First-principles data

Task: estimate the DFT-r2SCAN result for KAl(CO3)2 in R-3.
Answer: net spin moment 0.00 μB/atom